SrPd3Ag9 in C2/m by r²SCAN -> states at the Fermi level 0.30 per eV per atom
NdSmGeBr2 in P3m1 by r2SCAN+rVV10 -> volume 30.8 Å³ per atom
Y3VCo8 in R3m by r²SCAN -> volume 15.0 Å³ per atom
Sr2Au4ZnSi3 in P-4m2 by r²SCAN -> interband ε2 (3 eV) 7.9, interband ε2 (5 eV) 6.2